Calculated properties

GGA-PBEsol predicts that the (100) surface of LaIr2In2 (I4/mmm) (8.6 Å film) has a density of states within about 0.2 eV of the Fermi energy of 0.658 states/eV per atom.
HSE12 gives the (10-10) surface of Hf2GaN (P6_3/mmc, #194) (13.8 Å film) a density of states within about 0.2 eV of the Fermi energy of 0.322 states/eV per atom.
GGA-PBEsol predicts that the (010) surface of Ir2Ni (Immm, #71) (12.9 Å film) has a density of states within about 0.2 eV of the Fermi energy of 1.268 states/eV per atom.
LDA predicts that the (001) surface of Ti6AuGa5 (Immm, #71) (5.9 Å film) has a density of states within about 0.2 eV of the Fermi energy of 1.338 states/eV per atom.